At the r2SCAN level, an O atom (neighbours Ga at 1.93 Å (which has 5 O), Ga at 1.99 Å (5 O), In at 2.26 Å (6 O), In at 2.27 Å (6 O); 1.67 Å from the defect) at an O vacancy (charge +2; the missing O was bonded to 3 Ga; nearest metals Ga at 1.6 Å, Ga at 2.1 Å, Ga at 2.7 Å, Ga at 2.7 Å and In at 3.2 Å) in amorphous InGaZnO4 generated with a cooling rate of 3 K/ps (remark: not checked against measurements; a learned potential made the glass; includes a lasting rearrangement of the glass; without the cell's charged background, about 0.2 eV higher per unit of positive charge; with the core hole its sign may differ) shows an initial-state O 1s binding energy relative to the average for oxygen in the defect-free film of 0.12 eV and a defect-induced initial-state shift in the O 1s binding energy of the same atom of 0.59 eV.